First-principles data

Task: estimate the DFT-r2SCAN result for a (10-10)-oriented surface of thallium(I) phosphate in #173 (top layer Tl, then O, from the bulk band edges).
Answer: E_vac − E_CBM 2.26 eV

Task: estimate the DFT-r2SCAN result for the (110) surface of MgIr2O6 in P42/mnm (ending in 2 O over O).
Answer: magnetization integrated within the sphere around each topmost Ir atom 0.48 μB

Q: What does DFT-r2SCAN give for a (021)-oriented surface of lanthanum monosilicide in #63 (top layer La, then Si)?
A: The E_vac − E_F is 2.19 eV.

Q: What does DFT-r2SCAN give for the (001) surface of Gd3Sn7 in Cmmm (ending in GdSn4 over Gd2Sn3)?
A: The E_vac − E_F is 4.14 eV.

Task: estimate the DFT-HSE06 result for a substitutional B impurity at the Ge site complexed with a F interstitial defect (B_Ge–F_i) in zinc-blende Si0.5Ge0.5 (ordered arrangement of the alloy atoms) (remark: B_Ge–F_i can rearrange into a lower defect).
Answer: metastable charge-state transition level (2−/−) referenced to the VBM 0.55 eV and metastable charge-state transition level (2−/−) under the CBM 0.54 eV

Q: What does DFT-r2SCAN give for the (111) surface of D03 Fe3Co in Fm-3m (ending in half a plane of Fe over Fe and Co)?
A: The mean tensile surface stress (τ_11 + τ_22)/2 is 1.7 N/m.

Q: What does DFT-HSE06 give for a substitutional Hf impurity at the In site complexed with a substitutional Sn impurity at the In site (Hf_In–Sn_In) in bixbyite indium oxide in #206?
A: The pairing energy (Fermi level at the host's own trapped hole's level, isolated defects minus complex) is -0.32 eV, the pairing energy (E_F at midgap, isolated defects minus complex) is -0.32 eV, the pairing energy (E_F at the CBM, isolated defects minus complex) is -0.32 eV and the pairing energy (neutral pair from neutral constituents, isolated defects minus complex) is -0.32 eV.

Task: estimate the r2SCAN with HSE06 band edges result for F on O's site in ZnSb2O4 in P42/mbc (site 8h at 0.14 0.4 0, in the growth that favours it most).
Answer: defect formation energy ΔH_D,q (q = +1, E_F = E_V) -1.98 eV, defect formation energy ΔH_D,q (q = 0, E_F = E_V) 1.16 eV and defect formation energy ΔH_D,q (q = -1, E_F = E_V) 4.49 eV

Q: What does r2SCAN with HSE06 band edges give for a H interstitial defect (H_i) in octalithium plumbate in #148 (optimal growth conditions for forming the defect) (remark: further charges may be stable)?
A: The defect formation energy E^f for a mid-gap Fermi level is 0.63 eV.

Task: estimate the r2SCAN+rVV10 with HSE06 band edges result for a substitutional Zn impurity at the Ga site (Zn_Ga) in In2GaF5 in #15 (optimal growth conditions for forming the defect) (remark: further charges may be stable).
Answer: defect formation energy E^f for a mid-gap Fermi level 0.44 eV

Task: estimate the DFT-HSE06 result for Ti migration by the interstitial mechanism in MoS2 in P63/mmc (bulk 2H, charge +2, unpaired electrons: 2) (remark: r2SCAN's barrier changed by -0.16 eV from the smaller supercell to the larger, so it may not be converged in the cell's size).
Answer: migration energy for two-dimensional diffusion in the (0 0 1) plane 1.07 eV

Q: What does DFT-HSE06 give for Zn on Ga's site next to interstitial Be in wurtzite GaN in P63mc (remark: shallow levels aren't counted)?
A: The q (only stable state) is 1 e.

Q: What does DFT-r2SCAN give for Ti5TaC4 in #12?
A: The atomic volume is 12.3 Å³ per atom.

Task: estimate the DFT-r2SCAN result for a (100)-oriented surface of Sr3CaIr2O9 in #14 (top layer O, then Sr, O, O, Ir, O and SrO).
Answer: E_vac − E_F 4.04 eV

Task: estimate the DFT-r2SCAN result for the (221) surface of PdAu4In2 in Cmmm (ending in PdAu4In2 over PdAu4In2).
Answer: E_surf 0.79 J m⁻²

Q: What does DFT-HSE06 give for a H interstitial defect (H_i) in trigonal lithium niobate?
A: The charge-state transition level (0/+) referenced to the VBM is 4.34 eV, the charge-state transition level (0/+) under the CBM is 0.78 eV, the charge-state transition level (−/0) referenced to the VBM is 4.79 eV and the charge-state transition level (−/0) under the CBM is 0.33 eV.

Q: What does DFT-r2SCAN give for the (110) surface of scheelite-type BaWO4 in I41/a (ending in O over O)?
A: The energy of filled surface states above the top of the valence band is 0.59 eV and the mean tensile surface stress (τ_11 + τ_22)/2 is 0.7 N/m.

Task: estimate the DFT-r2SCAN result for Sc9Te2 in #36.
Answer: shortest Sc–Te distance 2.94 Å and shortest Sc–Sc bond length 2.99 Å

Task: estimate the PBE0 result for a substitutional Ta impurity at the Hf site complexed with a substitutional Y impurity at the Hf site (Ta_Hf–Y_Hf) in ordered Hf0.5Zr0.5O2 in #7 (ordered arrangement of the alloy atoms) (remark: some electrons of Ta_Hf–Y_Hf(-4) may be the host's own; some electrons of Ta_Hf(-3) may be the host's own).
Answer: pairing energy (Ta_Hf^3- + Y_Hf^- ⇌ (Ta_Hf-Y_Hf)^4-, isolated defects minus complex) -0.29 eV

Q: What does r2SCAN on a learned potential's paths give for N migration by the vacancy mechanism in Ta5N6 in P63/mcm (path: the easiest that leads in all three directions)?
A: The 3D migration barrier is 5.03 eV.

Q: What does DFT-HSE06 give for a (001)-oriented surface of Hg-1212 in #123 (top layer O, then Ba, from the bulk band edges)?
A: The E_vac − E_CBM is 2.21 eV.

Q: What does CCSD(T) embedded in RPA+ give for Ge interstitial migration in aluminum arsenide (neutral)?
A: The migration barrier in all three dimensions is 0.65 eV.

Task: estimate the DFT-r2SCAN result for a random alloy of Ir0.492Cu0.508 in Fm-3m.
Answer: average NN distance d(Ir–Ir) 2.65 Å, avg. NN spacing (Ir–Cu) 2.65 Å and average NN distance d(Cu–Cu) 2.62 Å

Task: estimate the r2SCAN+rVV10 with HSE06 band edges result for a Te self-interstitial (Te_i) in ordered CdTe0.75Se0.25 in #215.
Answer: unpaired-electron count n_unp at a net charge of +2 0.00, unpaired-electron count n_unp at a net charge of +1 1 and unpaired-electron count n_unp at a net charge of 0 0.00

Q: What does r2SCAN with HSE06 band edges give for a Sn vacancy (V_Sn) in Cd2SnSiP4 in #82 (optimal growth conditions for forming the defect) (remark: further charges may be stable)?
A: The defect formation energy E^f for a mid-gap Fermi level is 2.48 eV.

Task: estimate the r2SCAN+rVV10 result for MnRhBi3 in #65.
Answer: strain ε of the layer when freed from the bulk -0.7 %, interlayer d-spacing of the bulk 6.88 Å and d_min (interlayer, atom to atom) 3.67 Å

Task: estimate the DFT-r2SCAN result for Si interstitial migration in rutile titanium dioxide in #136 (+4 charge state).
Answer: migration energy barrier along the [0 0 1] direction 0.25 eV and three-dimensional diffusion barrier (upper limit) 1.72 eV

Task: estimate the r2SCAN with HSE06 band edges result for Li on Ca's site in Ca2Ge in Pnma (site 4c at 0.15 0.25 0.58, in the growth that favours it most).
Answer: defect formation energy E^f for a mid-gap Fermi level 0.09 eV

Task: estimate the DFT-HSE06 result for a substitutional La impurity at the Hf site complexed with a substitutional Sr impurity at the Hf site (La_Hf–Sr_Hf) in baddeleyite-type hafnium oxide.
Answer: pairing energy (E_F at midgap, isolated defects minus complex) -0.25 eV and pairing energy (E_F at the CBM, isolated defects minus complex) -0.25 eV

Task: estimate the DFT-HSE06 result for a (111)-oriented surface of Sr2Zn2As3 in #12 (top layer Sr, then Zn, from the bulk band edges).
Answer: ionization energy 3.04 eV

Q: What does DFT-HSE06 give for a Si vacancy (V_Si) in Mg2SnSiAs4 in #82?
A: The charge-state transition level (+/2+) referenced to the VBM is 0.31 eV, the charge-state transition level (+/2+) under the CBM is 1.58 eV, the charge-state transition level (0/+) referenced to the VBM is 0.33 eV, the charge-state transition level (0/+) under the CBM is 1.56 eV, the charge-state transition level (2−/0) referenced to the VBM is 1.60 eV and the charge-state transition level (2−/0) under the CBM is 0.30 eV.

Q: What does DFT-r2SCAN give for a neutral Ge vacancy in Ru2Ge3 in Pbcn (site 8d at 0.17 0.07 0.59, Ge-rich)?
A: The formation energy before relaxation is 3.37 eV and the variation of the total magnetic moment is 0.0 μB.